Calculated properties

According to r2SCAN on r2SCAN+rVV10 geometries, an m-HfO2 (-111) slab in vacuum (P21/c, 6 cation layers) (bare, doped with 1 Ta for Hf and 1 N for O per 44 Å² cell, dopants in the middle layers) (remark: not checked against measurements) has a solution energy (taking up monoclinic TaON and giving off monoclinic HfO2) of 0.497 eV per Ta and a magnitude of the dopant-induced change in the vacuum potential step across the slab of 0.15 eV.